crystal, symmetry, method, remark, mixing enthalpy with respect to I-42m Hg2GeTe4 and I-42m Cd2GeTe4 [meV/atom]
CdHg3Ge2Te8, "C2, no. 5", LC-ωPBE, doubtful: it includes the strain energy of another functional's geometry, 0.454
Cd3HgGe2Te8, "C2, no. 5", LC-ωPBE, doubtful: it includes the strain energy of another functional's geometry, 0.464